DFT results

PCl$_3$ on p(2×2)-O/Ru(0001), 0.25 ML O in hcp hollows, coverage 0.99 per nm², reacted: split into PCl (on O and Ru) and 2 × Cl (on Ru), 2 P-Cl bonds opened; rev-vdW-DF2 (remark: not checked against measurements; other products may be lower); E$_{ads}$ for reactive adsorption from the gas phase (negative if exothermic) -3.77 eV
AlMeCl2 adsorbed on bare NiAl(110), coverage 1.08 per nm², intact; r2SCAN+rVV10 (remark: this method missed its lab check; counts from the monomer, though the vapour can be largely dimers); adsorption energy (negative if bound) -1.67 eV